Crystal  Space group  System  Method  Result  experimental value
BeHfF₆  I4̄, tetragonal  -  DFT-r2SCAN  crystal density 5.15 g/cm^3; E_hull (compound itself excluded from the hull) 135 meV per atom; cohesive energy E_c 5.66 eV per atom  -
double perovskite NaLaMgWO₆  C2/m, monoclinic  -  DFT-HSE06  formation energy per atom -2.72 eV per atom  -
RbPbI3  Pnma  -  DFT-PBE  net spin moment 0.00 μB per atom  -
CsBe₄P₃  P4/mmm, tetragonal  -  DFT-r2SCAN  formation energy per atom -0.46 eV per atom  -
Na2CrMoS4  P3m1  -  r2SCANh  net spin moment 0.00 μB per atom  -
LiAl3P2Se2  P-4m2  -  r2SCAN+rVV10  formation energy per atom -0.98 eV per atom  -
CuPt₃O₆  Cmmm, orthorhombic  -  DFT-HSE06  HSE06 band gap 0.16 eV  -
Cs₂LiScCl₆  Fm3̄m, cubic  -  DFT-r2SCAN  crystal density 3.24 g/cm^3; E_hull (compound itself excluded from the hull) 6 meV per atom; cohesive energy E_c 3.86 eV per atom  -
eta-Fe₂C  -  -  DFT-PBE  crystal density 7.26 g/cm^3; E_hull (compound itself excluded from the hull) 43 meV per atom; cohesive energy E_c 5.85 eV per atom; DOS(E_F) 0.81 per eV per atom  Fe2C (phase not stated): density = 7.16 g/cm³ (X-ray density)
Rh₄BeAl₃  I4/mmm, tetragonal  -  DFT-r2SCAN  formation energy per atom -1.06 eV per atom  -
NaAlTe₂  P3₁21, trigonal  -  HSEsol  formation energy per atom -0.74 eV per atom  -
LaNi₂Zn  R3̄m, rhombohedral  -  DFT-PBE  cell volume per atom 16.6 A^3/atom  -
TlCdO₂Cl  C2/m, monoclinic  -  DFT-HSE06  theoretical bandgap 0.95 eV  -
LiCrF4  I41md  -  DFT-PBE  formation energy per atom -2.76 eV per atom  -
MoSi₂O₅(AsO₄)  Ccce, orthorhombic  -  r2SCAN+U  net spin moment 0.00 μB per atom  -
Sr2MnOsO6  C2/m  -  DFT-r2SCAN  formation energy per atom -2.32 eV per atom  -
ZnTe  P1̄, triclinic  -  DFT-PBE  net spin moment 0.00 μB per atom  -
MnAs₂O₇  C2, monoclinic  -  DFT-r2SCAN  cell volume per atom 11.6 A^3/atom  -
Pd₂BeAl  P2₁, monoclinic  -  DFT-r2SCAN  formation energy per atom -0.66 eV per atom  -
LiMnF₃  R3c, rhombohedral  -  DFT-r2SCAN  formation energy per atom -2.99 eV per atom  -
MoOBr₄  I4, tetragonal  start: r²SCAN  GW (G0W0@r2SCAN)  theoretical bandgap 1.49 eV  -
Li₂BaSiSe₄  P3₁21, trigonal  -  HSEsol  theoretical direct band gap 3.72 eV; crystal density 4.10 g/cm^3; E_hull (compound itself excluded from the hull) -15 meV per atom  Li2BaSiSe4 (tetragonal, I-42m): band gap = 2.47 eV, density = 4.16 g/cm³ (calculated from X-ray cell)
LaCu₄P₃  P4/nmm, tetragonal  -  DFT-r2SCAN  crystal density 6.57 g/cm^3; E_hull (compound itself excluded from the hull) 3 meV per atom; cohesive energy E_c 4.27 eV per atom; DOS(E_F) 0.143 per eV per atom  -
Cs3Cr2I3Br6  R3m  -  DFT-PBE  crystal density 4.15 g/cm^3; E_hull (compound itself excluded from the hull) 23 meV per atom; cohesive energy E_c 2.77 eV per atom  -
PdSnI₆  R3, rhombohedral  -  r2SCAN+rVV10  crystal density 5.59 g/cm^3; E_hull (compound itself excluded from the hull) 86 meV per atom; cohesive energy E_c 2.35 eV per atom  -
SrHgO2  R-3  -  DFT-r2SCAN  crystal density 7.12 g/cm^3; E_hull (compound itself excluded from the hull) 23 meV per atom; cohesive energy E_c 3.81 eV per atom  -
SrInGe  P6₃/mmc, hexagonal  -  DFT-r2SCAN  cell volume per atom 28.2 A^3/atom  -
Hf2IrGe  Pmn21  -  DFT-r2SCAN  crystal density 14.02 g/cm^3; cohesive energy E_c 6.84 eV per atom; DOS(E_F) 0.149 per eV per atom  -
YNiIr  Imma, orthorhombic  -  DFT-r2SCAN  crystal density 11.46 g/cm^3; E_hull (compound itself excluded from the hull) -34 meV per atom; cohesive energy E_c 5.97 eV per atom; DOS(E_F) 0.80 per eV per atom  -
MgH₅S₃O₁₁F₃  P1, triclinic  -  r2SCAN+rVV10  net spin moment 0.00 μB per atom  -
NaLiAl2Te4  Pc  -  DFT-HSE06  net spin moment 0.00 μB per atom  -
Ta3C2  P63/mmc  -  DFT-r2SCAN  bulk elastic modulus 289 GPa  -